Simulation summary

clean Cu(111) vs. amorphous SiO$_2$ with 4.1 OH/nm², initial uptake of bis(tert-butylimido)bis(dimethylamido)molybdenum with no inhibitor, 10 Pa precursor partial pressure by transition-state theory on r2SCAN+rVV10 (no better than guessing on published processes) (remark: this method missed its lab check on sticking probabilities; first steps on ideal surfaces, not a film's selectivity; one patch of a glass that a learned potential made; the limits are for a further step that takes 1 s or no time; the slab has a lower form; this approach missed its lab check on selectivity; uptake on SiO2 may be too high) -> lower bound on log10(r$_{uptake}$ on Cu(111) / r$_{uptake}$ on SiO$_2$) at 350 °C -2.0, upper limit of the log10 uptake-rate ratio Cu(111)/SiO$_2$ at 350 °C -0.3